First-principles data

We ran r²SCAN+rVV10//rev-vdW-DF2 on the reaction RuCl2(CO)3(g) + 1/2 N2H4(g) → Ru(s) + 3 CO(g) + 1/2 N2(g) + 2 HCl(g) (remark: this method missed its lab check, putting depositions too far uphill) and found that its reaction energy from total electronic energies is 2.40 eV, its ΔG_rxn (200 °C, each gas at 1 bar) is -0.59 eV, its ΔG_rxn (300 °C, each gas at 1 bar) is -1.13 eV and its ΔG_rxn (400 °C, each gas at 1 bar) is -1.66 eV. When MoF5(g) + 5/2 CH3CH(CH3)OH(g) → Mo(s) + 5/2 CH3C(CH3)O(g) + 5 HF(g) is calculated with RPBE//rev-vdW-DF2 (remark: this method missed its lab check, putting depositions too far uphill), the reaction energy from total electronic energies is 2.14 eV, the ΔG_rxn (200 °C, each gas at 1 bar) is -0.85 eV, the ΔG_rxn (300 °C, each gas at 1 bar) is -1.41 eV and the ΔG_rxn (400 °C, each gas at 1 bar) is -1.97 eV. When the reaction RhCp(CO)2(g) + 15/2 H2(g) → Rh(s) + 2 CO(g) + 5 CH4(g) is calculated with optB88-vdW//rev-vdW-DF2 (remark: this method missed its lab check, putting depositions too far uphill), the reaction energy from total electronic energies is -4.71 eV, the ΔG_rxn (200 °C, each gas at 1 bar) is -3.15 eV, the ΔG_rxn (300 °C, each gas at 1 bar) is -3.05 eV and the ΔG_rxn (400 °C, each gas at 1 bar) is -2.91 eV. When the reaction Ir(acac)3(g) + 3/2 SiH4(g) → Ir(s) + 3/2 SiH3OC(CH3)(CHC(CH3)(O))(g) + 3/2 Hacac(g) (Hacac: acetylacetone (enol), acac: acetylacetonate) is calculated with rev-vdW-DF2 (remark: this method missed its lab check, putting depositions too far uphill), the reaction energy from total electronic energies is -1.61 eV, the ΔG_rxn (200 °C, each gas at 1 bar) is -2.31 eV, the ΔG_rxn (300 °C, each gas at 1 bar) is -2.47 eV and the ΔG_rxn (400 °C, each gas at 1 bar) is -2.62 eV.